* BAs (F-43m) with a substitutional tellurium concentration of 2.3×10²¹ cm⁻³ (6.25% of the arsenic sublattice), periodically doped with neutral impurities, r2SCAN cell parameters from before doping, excluding SOC: TASK on r²SCAN geometries (remark: not checked against measurements) n/N$_{D}$ 1
* R3m InGaZnO$_{4}$ with Ge substituted for 4% of the Zn atoms (4.9×10²⁰ cm⁻³), periodically doped crystal, Ga and Zn segregated by layer, neutral dopants, cell held at the pristine r2SCAN size and shape, no spin-orbit interaction: LAK on r²SCAN geometries (remark: not checked against measurements) n/N$_{D}$ 2
* Si$_{3}$Ge:Bi (P-4m2, [Bi] = 3.8×10²⁰ cm⁻³, 1.04% of Si sites), chemically ordered alloy, supercell of neutral dopants, mm2 dopant site with 2 Si and 2 Ge nearest neighbors, lattice constants from undoped r2SCAN, SOC not included: TASK on r²SCAN geometries (remark: not checked against measurements; another form is close in energy, and other methods may prefer it) n/N$_{D}$ 1
* bulk InSb (F-43m) in which 6.25% of the antimony sites are occupied by selenium (impurity density 9.0×10²⁰ cm⁻³), periodic dopant array, charge state q = 0, cell fixed to the undoped r2SCAN+rVV10 lattice, no SOC: DFT-r2SCAN (remark: not checked against measurements) n/N$_{D}$ 1
* BAs (F-43m) with Se on 1.56% of the As sites (5.7×10²⁰ cm⁻³), periodic array of neutral dopants, at the undoped r2SCAN lattice, no spin-orbit coupling: HSE06 on r²SCAN geometries (remark: not checked against measurements) n/N$_{D}$ 1, calculated undoped host band gap 1.821 eV
* γ-polytype InSe (R3m) where Si occupies 2% of the In sites, dopant density 3.4 × 10²⁰ cm⁻³, no SOC, bulk layered, periodic neutral dopants at the undoped r2SCAN+rVV10 lattice constants, 3m site beside 3 Se and 1 In, lower half of the layer in z: LAK on r²SCAN+rVV10 geometries (remark: not checked against measurements; another form is close in energy, and other methods may prefer it) n/N$_{D}$ 1
* Zn$_{2}$SnO$_{4}$ (P$_{4122}$), with 25% of Sn replaced by Sb (3.1 × 10^21 cm^-3), periodically doped with neutral impurities, r2SCAN cell parameters from before doping, excluding SOC: HSE06 on r²SCAN geometries (remark: not checked against measurements) n/N$_{D}$ 1, calculated undoped host band gap 3.228 eV
* MgZnO2 (Pmc21) with Hf on 3.12% of the Mg sites (6.6×10²⁰ cm⁻³), ordered alloy, periodic array of neutral dopants, at the undoped r2SCAN lattice, no spin-orbit coupling: LAK on r²SCAN geometries (remark: not checked against measurements) n/N$_{D}$ 2
* Sb-doped In$_{2}$O$_{3}$ (Ia-3, 4.8×10²⁰ cm⁻³, 1.56% of In sites substituted), uncharged dopants in a regular array, each next to 6 oxygen atoms, r2SCAN lattice as before doping, SOC ignored: LAK on r²SCAN geometries (remark: not checked against measurements) n/N$_{D}$ 2